Compound  Symmetry  Functional  Mean electron effective mass [m_e]
monoclinic C<sub>7</sub>H<sub>15</sub>N<sub>3</sub>O<sub>5</sub>  P2<sub>1</sub>, no. 4  r2SCAN+rVV10  8.90
trigonal VNb<sub>2</sub>Ra<sub>3</sub>O<sub>9</sub>  P-3m1, no. 164  r2SCAN+U  1.10
rhombohedral IrCdF<sub>6</sub>  R-3, no. 148  r2SCAN meta-GGA  19.00
hexagonal AcCsO<sub>2</sub>  P6<sub>3</sub>/mmc, no. 194  r2SCAN meta-GGA  0.59
rhombohedral Cd<sub>3</sub>Ag<sub>2</sub>P<sub>10</sub>  R3m, no. 160  r2SCAN meta-GGA  0.27
monoclinic UCu<sub>2</sub>Ba<sub>2</sub>Se<sub>5</sub>  C2/m, no. 12  r2SCAN+rVV10  5.60
monoclinic TaPb<sub>2</sub>TlO<sub>6</sub>  C2/m, no. 12  r2SCAN meta-GGA  0.34
Ta3Ni5Sb5  C2  r2SCAN meta-GGA  0.80
cubic AmLiCs<sub>2</sub>Cl<sub>6</sub>  Fm-3m, no. 225  r2SCAN+rVV10  6.90
triclinic VPS<sub>4</sub>  P-1, no. 2  r2SCAN+rVV10  8.00
trigonal Ti<sub>2</sub>MnS<sub>6</sub>  P-3m1, no. 164  r2SCAN+rVV10  0.76
C24H16Cl2CuN2O4  P-1  r2SCAN+rVV10  1.90